Simulation summary

[GGA-PBEsol] CoBa2N2 (I4/mmm): density of states within about 0.2 eV of the Fermi energy = 0.611 states/eV per atom, spin polarization ratio near the Fermi energy = 84.85 %, maximum local spin moment = 0.786 Bohr magnetons, MAE (positive for easy axis) = 0.038 meV/atom, magnetocrystalline anisotropy constant K (K > 0 for an easy axis) = 0.296 MJ/m³, orbital magnetic moment of the most magnetic element = -0.007 Bohr magnetons
[GGA-PBEsol] Pt4Co, film, in (10-11) orientation,, about 7 Å thick ({733} on the underlying cubic axes): net spin moment = 0.55 Bohr magnetons per atom
[GGA-PBEsol] Y2C2Se (P-1), substitutional zirconium on the yttrium site (Zr(Y)), 1 in 12: density of states within about 0.4 eV of the Fermi energy = 0.303 states/eV per atom
[GGA-PBEsol] SnTiBa2O6 (P4/mmm): C44 = 109.6 GPa, Voigt-Reuss-Hill Poisson ratio ν_VRH = 0.237, v_L (polycrystal) = 6.768 km/s, aggregate shear-wave velocity V_S = 3.973 km/s, Debye temperature Θ_D from the average sound velocity = 553.3 K
[r2SCAN+D3(BJ)-ATM] CuMgCa (Pbcm): density of states within about 0.4 eV of the Fermi energy = 0.477 states/eV per atom
[HSE] La4PtPd3 (Pmm2), neutral La vacancy (next to 3 Pd and 4 Pt), 32-atom cell: density of states within about 0.4 eV of the Fermi energy = 0.610 states/eV per atom
[r²SCAN] Al2Ti5CN2 (R-3m), neutral vacancy on the nitrogen sublattice (V(N)), 40-atom cell: average displacement of first-nearest-neighbor atoms away from the defect site = 0.060 Å, max. displacement of host atoms = 0.064 Å
[GGA-PBEsol] rock-salt MgSe (Fm-3m): V/N = 20.2 Å³/atom
[HSE] NaNiO6I (P312), (11-20) surface, 7.4 Å film: electron affinity (EA) = 5.92 eV
[r2SCAN+SOC] Ti3ZrC2S2 (P3m1), neutral vacancy on the titanium sublattice (V(Ti)) (site 3 of 3), 32-atom cell: density of states within about 0.4 eV of the Fermi energy = 0.320 states/eV per atom
[r2SCAN+SOC] BaSr2Zn4 (Immm), (100) surface, 6.6 Å film: density of states within about 0.2 eV of the Fermi energy = 0.774 states/eV per atom
[DFT-LDA] Cr4TaTi (F-43m), substitutional zirconium on the titanium site (Zr(Ti)), 1 in 4: energy of substitution = 0.47 eV
[r2SCAN+SOC] LaRhNiSnSb (P4/nmm): density of states within about 0.4 eV of the Fermi energy = 0.560 states/eV per atom
[r²SCAN] Sc2Ir6B (Fm-3m), (111) surface, 9.2 Å film: workfunction = 5.14 eV
[r2SCAN+D4] Ba4SiCl4 (C2/m), Cs substituting for Ba (next to 4 Cl and 2 Si), 1 in 12 (remark: doubtful): energy of substitution = 1.22 eV
[HISS] Sr2AlGeP (P21/m), (010) surface, 12.7 Å film: ionization potential (IP) = 3.69 eV
[GGA-PBEsol] NaLiPdZnO4 (P2/m) (remark: doubtful: the cell and its end members may not have kept one structure): alloy formation enthalpy from the P2/m parent compounds Na2PdZnO4 and Li2PdZnO4 = 51.83 meV/atom
[HSE03] RhV3Hf2 (R-3m): density of states within about 0.4 eV of the Fermi energy = 0.578 states/eV per atom
[HSE] AlCoTi (I4mm), substitutional niobium on the titanium site (Nb(Ti)), 1 in 9 (remark: doubtful: it includes the strain energy of another functional's geometry): energy of substitution = 0.24 eV
[HSE] Ga7P4As3 (Cm), substitutional sulfur on the arsenic site (S(As)) (site 2 of 3), 1 in 9: calculated largest spacing between adjacent energy levels near the Fermi level = 1.498 eV, calculated HOMO-LUMO gap = 0.000 eV
[r2SCAN+SOC] La2GaAl5 (Amm2), (010) surface, 6.6 Å film (remark: doubtful: it includes the strain energy of another functional's geometry): γ_surf = 1.23 J/m2
[r2SCAN+D3(BJ)] GeSeTe (Pmm2): density of states within about 0.2 eV of the Fermi energy = 0.275 states/eV per atom, average Fermi velocity = 4.996 10⁵ m/s
[r2SCAN+rVV10] IrV3 (Fm-3m), (110)-oriented surface, 10.5 Å film: γ_surf = 3.33 J/m2
[r²SCAN] AlNiRuMn (F-43m), neutral nickel on the manganese site (Ni(Mn)), 32-atom cell: average displacement of first-nearest-neighbor atoms away from the defect site = -0.028 Å, max. displacement of host atoms = 0.044 Å
[HSE] RhNaS2 (P-3m1), (11-20)-oriented surface, 5.4 Å film: electron affinity (EA) = 4.80 eV
[SevenNet-l3i5 (machine-learned potential)] SnGa2ZnN4 (Pmm2), neutral vacancy on the nitrogen sublattice (V(N)) (next to 2 Ga and 2 Zn), 32-atom cell, from the pure elements: energy of formation = 2.53 eV
[WC] M'-type TaYO4, substitutional calcium on the tantalum site (Ca(Ta)), 1 in 4 (remark: doubtful: it includes the strain energy of another functional's geometry): energy of substitution = 7.81 eV
[rev-vdW-DF2] PdLa2Ge2 (C2/m), neutral hydrogen at an interstitial site (H(i)), 30-atom cell, from the pure elements (remark: doubtful: it includes the strain energy of another functional's geometry): energy of formation = -0.66 eV
[r²SCAN] CoMo3 (Pm-3n): mass per unit volume = 9.919 g/cm³, mean nearest-neighbour (NN) spacing = 2.511 Å, lattice parameter a = 4.879 Å, mean Co–neighbor distance (12 nearest neighbors) = 2.727 Å
[EAM (force field)] Ni3Co3Fe (P63/m): lowest Γ-point phonon frequency excluding acoustic modes (imaginary reported as negative) = 127.7 1/cm
[HSE] TiTa5Al2C4 (P3m1), Nb substituting for Ti, 1 in 4: energy of substitution = 0.45 eV
[GGA-PBEsol] NaBaBO3 (C2/m), neutral Na vacancy (site 2 of 2), 48-atom cell, from the pure elements: energy of formation = 3.74 eV